GGA-PBEsol run on PdLaP (P-6m2, no. 187) finished: mean ρ_0 × λ over crystal directions = 35.22 10⁻¹⁶ Ω m², bulk resistivity × MFP, basal plane = 35.87 10⁻¹⁶ Ω m², ρ_0λ along c = 33.99 10⁻¹⁶ Ω m², Poisson's ratio (Hill) = 0.310, longitudinal wave speed c_L in a polycrystal = 4.903 km s⁻¹, polycrystalline transverse sound velocity = 2.573 km s⁻¹
r²SCAN run on SnCuYSe2S (Cc, no. 9), biaxially strained by +1.2% in the (100) plane (remark: without LO-TO splitting) finished: ω_max(Γ) = 269 1/cm
r²SCAN run on Ta2Ti2CN3 (P3m1), on the lattice of Ta2W2CN3 finished: near-Fermi-level density of states (DOS, window half-width ≈ 0.2 eV) = 0.347 states/eV per atom, degree of spin polarisation around E_F = 31.32 %, max. atomic spin moment m_s = 0.587 μ_B
r²SCAN run on Cu2MgSiSeTe3 (Cm, no. 8), biaxially strained by +2.25% in the (001) plane (remark: without LO-TO splitting) finished: ω_max(Γ) = 360 1/cm